Simulation summary

(010)-oriented ordered LiTe0.5S1.5 surface (P21/c), 17.0 Å thick / r2SCAN / electron affinity: 5.56 eV
A15 V3Pd (Pm-3n) / LDA (remark: doubtful: it includes the strain energy of another functional's geometry) / formation energy from the elements: -0.15 eV atom⁻¹
(11-20)-oriented BeZn2Te3 surface (P3m1), 6.3 Å thick / r2SCAN / theoretical minimum direct band gap: 2.240 eV
ordered In0.8Al0.2As0.8Sb0.2 (I-4m2), neutral As self-interstitial (As_i), 30-atom supercell / r2SCAN / theoretical gap between the highest occupied and lowest unoccupied levels: 0.000 eV
ordered GaP0.5Sb0.5 (P1), Al at the Ga position (Al_Ga) (site 4 of 6), 1 out of 12 / PET-OMat-S+D3(BJ) (machine-learned potential) / energy of substitution: -0.15 eV
MgCd2SSe2 (Cmc21) / PBEsol / formation energy from the elements: -0.83 eV atom⁻¹
YTlGeBr6 (P312), neutral Tl interstitial, 27-atom cell / HSE06 (remark: doubtful) / theoretical gap between the highest occupied and lowest unoccupied levels: 0.627 eV
(101)-oriented Ca3W2N6 surface (I4/mmm), 7.6 Å thick / LDA / electron affinity: 3.40 eV
InSn (P-6m2), Cd at the In position (Cd_In), 1 out of 18 / PBEsol / energy of substitution: 0.17 eV
(100)-oriented Y3Sc2InN6 surface (C2/m), 15.0 Å thick / HSE06 / theoretical minimum direct band gap: 1.217 eV
Nb8Pb (I4/mmm) / r2SCAN / electronic density of states near the Fermi level (within about 0.4 eV): 1.006 states/eV per atom
ZrAuCu (P-6m2), Pd at the Au position (Pd_Au), dopant: Pd, 6.25% / r2SCAN / a: 4.481 Å / lattice parameter c: 2.905 Å / average distance from the dopant site to its 11 nearest neighbors: 2.831 Å / relative change in volume per atom: -0.622 %
ordered Hf0.2Zr0.8C (I4/mmm) / r²SCAN+SOC / electronic density of states near the Fermi level (within about 0.2 eV): 0.116 states/eV per atom
(100)-oriented KHg2AlS4 surface (I222), 12.8 Å thick / PBEsol / ionization potential: 5.99 eV
Ta2NbWCo8 (P3m1), neutral C in an interstitial position (C_i), 36-atom supercell, elemental reference states / r2SCAN / E_form: 0.85 eV
Cu2TiTe3 (P21/m), sheet, 1 layer / HSE12s (remark: doubtful) / electron affinity: 4.25 eV
BaMgIn3, slab model of the (100) surface, roughly 7 Å in thickness, outermost In sites occupied by Ga / optPBE-vdW / electronic density of states near the Fermi level (within about 0.2 eV): 0.670 states/eV per atom
Sb3AsS6 (P21/m), Bi at the S position (Bi_S) (site 3 of 6), 1 out of 24 / LDA (remark: doubtful: it includes the strain energy of another functional's geometry) / energy of substitution: 1.31 eV
CdI2-type silicon(IV) sulfide, Nb at the Si position (Nb_Si), dopant: Nb, 6.25% / PBEsol+SOC / total spin magnetic moment of the cell: 0.985 μ_B / maximum spin magnetic moment on a single atom: 0.473 μ_B / magnitude of the largest atomic orbital magnetic moment: 0.019 μ_B
(110)-oriented MgHf2In3 surface (P4/mmm), 6.6 Å thick / vdW-DF3-opt1 / theoretical bandgap energy: 0.00 eV
LISe (LiInSe2) (R-3m), (11-20)-oriented surface, 11.7 Å thick / rev-vdW-DF2 (remark: doubtful: it includes the strain energy of another functional's geometry) / γ_surf: 0.55 J m-2
Sr3LiPd3 (Cmcm) / r2SCAN / elastic-constant Debye temperature T_D: 211.9 K
ordered Na0.25Li0.75H3Si2O6 (P1) / HSE06 (remark: doubtful: it includes the strain energy of another functional's geometry) / mixing energy relative to NaH3Si2O6 and LiH3Si2O6 in the Fdd2 structure: 0.221 meV per atom
Sr2CoPtO6 (I4/m) / LDA / electronic density of states near the Fermi level (within about 0.2 eV): 0.672 states/eV per atom / near-E_F spin polarization: -46.62 % / maximum spin magnetic moment on a single atom: 1.692 μ_B
Ti3CrAl2C2 (P3m1), Zr at the Ti position (Zr_Ti) (site 3 of 3), 1 out of 12 / SCAN+rVV10 (remark: doubtful: it includes the strain energy of another functional's geometry) / energy of substitution: 0.57 eV
Ga6NSb3As2 (Pm) / SOGGA / electronic density of states near the Fermi level (within about 0.4 eV): 0.160 states/eV per atom
TiMoGe (Pnma) / mBEEF (remark: doubtful: it includes the strain energy of another functional's geometry) / formation energy from the elements: -0.52 eV atom⁻¹
vanadium trichloride (VCl3) (P-31m), atomically thin sheet, thickness of 2 layers / LDA / magnetization M: 0.50 μB per atom
Sc2GeS (R-3m), (10-10) surface, 6.4 Å film / HSE06 / vacuum work function: 3.68 eV
PbCd3Se2Te2 (Cm), As at the Te position (As_Te) (next to 4 Cd), 1 out of 8 / DD-PBE0 (remark: doubtful) / total spin magnetic moment of the cell: 0.000 μ_B / maximum spin magnetic moment on a single atom: 0.000 μ_B
Ba6PtS5 (C2/m) / HSE06 (remark: doubtful) / hole effective mass (harmonic mean over directions): 1.443 m0
Sr5Cu3 (Fmmm), neutral Cu vacancy (8-fold site), 32-atom cell, Cu-rich / vdW-DF (remark: doubtful: it includes the strain energy of another functional's geometry) / E_form: 1.10 eV